crystal & space group & functional & lowest zone-center optical phonon frequency (negative if imaginary) [cm⁻¹] \\
\hline
intermetallic WMo$_2$ & No. 164 & AM05 & 178.8 \\
Li6ZnO4 & P42/nmc & PBE & 135.1 \\